First-principles data

crystal	space group	functional	remark	energy of mixing ΔE_mix (reference states: SnSiGe2 and SnSiC2, both in space group R3m) [meV/atom]
rhombohedral Sn2Si2GeC3	R3m	PET-OMAD-S (machine-learned potential)	doubtful: the cell and its end members may not have kept one structure	53.72